Simulation summary

[r2SCAN+rVV10] amorphous SiOCN containing 11 atomic percent hydrogen (modeled as Si40O40N18C10H14), reaction Si-C + NH3 → Si-NH2 + H-C of one molecule with one Si-C bond, one typical scissile bond of 1.88 Å, first coordination shell of the attacked Si: 2 O, 1 N, 1 C, of the leaving C: 2 H, 2 Si at 106°, 106° and 129° from the bond (remark: this method missed its lab check on reaction energies; the glass is a bond-switching model): reaction Gibbs energy at 25 °C and 1 bar partial pressure of each gas = 1.48 eV, reaction Gibbs energy at 400 °C and 1 bar partial pressure of each gas = 2.12 eV, reaction Gibbs energy at 900 °C and 1 bar partial pressure of each gas = 2.93 eV
[r2SCAN+rVV10] a-SiCN:H with 39 at.% H (modeled as Si36N22C28H54), reaction Si-C + H2 → Si-H + H-C of one molecule with one Si-C bond, Si–C 1.92 Å, one bond taken as typical, target Si linked to 2 N and 2 C, outgoing C linked to 4 Si at 98°/106°/108° to the bond (remark: this method missed its lab check on reaction energies; the glass is a bond-switching model): reaction Gibbs energy at 25 °C and 1 bar partial pressure of each gas = 1.81 eV, reaction Gibbs energy at 400 °C and 1 bar partial pressure of each gas = 2.32 eV, reaction Gibbs energy at 900 °C and 1 bar partial pressure of each gas = 3.02 eV
[r2SCAN+rVV10] a-Al2O3, reaction Al-O + HF → Al-F + H-O of one molecule with one Al-O bond, one typical site with d(Al–O) = 1.91 Å, CN(attacked Al) = 5 O, CN(leaving O) = 4 Al, ∠Al–O–Al = 91°, 92° and 156° to this bond (remark: this method missed its lab check on reaction energies; a learned potential made the glass; the search is unsure in glasses with a metal; the molecule splits at another bond first; the attacked bond doesn't fully break): reaction Gibbs energy at 25 °C and 1 bar partial pressure of each gas = 0.69 eV, reaction Gibbs energy at 400 °C and 1 bar partial pressure of each gas = 1.29 eV, reaction Gibbs energy at 900 °C and 1 bar partial pressure of each gas = 2.06 eV
[r2SCAN+rVV10] a-SiC:H with 42 at.% H (modeled as Si40C44H60), reaction Si-Si + HF → Si-F + H-Si of one molecule with one Si-Si bond, one representative reaction site, Si(a)–Si(b) = 2.21 Å, attacked Si(a) bonded to 1 H, 2 C, 1 Si, leaving Si(b) bonded to 3 C, 1 Si, ∠Si(a)–Si(b)–X = 88°, 100°, 115° (remark: this method missed its lab check on reaction energies; the glass is a bond-switching model; other bonds change too; the attacked bond doesn't fully break): reaction Gibbs energy at 25 °C and 1 bar partial pressure of each gas = 0.38 eV, reaction Gibbs energy at 400 °C and 1 bar partial pressure of each gas = 0.97 eV, reaction Gibbs energy at 900 °C and 1 bar partial pressure of each gas = 1.74 eV
[r2SCAN+rVV10] hydrogen-free a-SiOC containing 9 at.% carbon (Si42C10O64 cell), reaction Si-O + H2O → Si-OH + H-O of one molecule with one Si-O bond, at a typical Si–O–Si linkage of 134°, breaking bond 1.63 Å, target Si bonded to 4 O, leaving O to 2 Si (remark: this method missed its lab check on reaction energies; the glass is a bond-switching model; the attacked bond doesn't fully break): reaction Gibbs energy at 25 °C and 1 bar partial pressure of each gas = 1.12 eV, reaction Gibbs energy at 400 °C and 1 bar partial pressure of each gas = 1.74 eV, reaction Gibbs energy at 900 °C and 1 bar partial pressure of each gas = 2.52 eV
[r2SCAN+rVV10] a-AlN, reaction Al-N + HF → Al-F + H-N of one molecule with one Al-N bond, one typical site with d(Al–N) = 1.9 Å, CN(attacked Al) = 4 N, CN(leaving N) = 4 Al, ∠Al–N–Al = 112°, 116° and 121° to this bond (remark: this method missed its lab check on reaction energies; a learned potential made the glass; other bonds change too; the search is unsure in glasses with a metal; the molecule falls apart with no barrier; the attacked bond doesn't fully break): reaction Gibbs energy at 25 °C and 1 bar partial pressure of each gas = 0.75 eV, reaction Gibbs energy at 400 °C and 1 bar partial pressure of each gas = 1.33 eV, reaction Gibbs energy at 900 °C and 1 bar partial pressure of each gas = 2.09 eV
[r2SCAN+rVV10] FSG dielectric (SiOF) with [F] = 7 at.% (Si36F8O68), reaction Si-O + H2O → Si-OH + H-O of one molecule with one Si-O bond, one 1.63 Å bond screened for low saddle-point and product energies, nearest neighbours 4 O for the attacked Si and 2 Si for the leaving O, whose bond angle is 123° (remark: this method missed its lab check on reaction energies; the glass is a bond-switching model): reaction Gibbs energy at 25 °C and 1 bar partial pressure of each gas = 0.10 eV, reaction Gibbs energy at 400 °C and 1 bar partial pressure of each gas = 0.71 eV, reaction Gibbs energy at 900 °C and 1 bar partial pressure of each gas = 1.49 eV
[r2SCAN+rVV10] a-Si4O5N2, reaction Si-N + NH3 → Si-NH2 + H-N of one molecule with one Si-N bond, cleavage of one 1.81 Å bond selected for a low-lying TS, attacked Si coordinated to 2 O and 2 N, departing N to 3 Si at 86° and 150° relative to the cleaved bond (remark: this method missed its lab check on reaction energies; a learned potential made the glass): reaction Gibbs energy at 25 °C and 1 bar partial pressure of each gas = 0.15 eV, reaction Gibbs energy at 400 °C and 1 bar partial pressure of each gas = 0.76 eV, reaction Gibbs energy at 900 °C and 1 bar partial pressure of each gas = 1.52 eV